Calculated properties

| formula | case | method | remark | relaxation volume [Å³] |
|---|---|---|---|---|
| Rh | point defect C_{i}, in the lowest-energy configuration along its migration path | RPBE | the same calculation in PBEsol missed its lab check | 8.2 |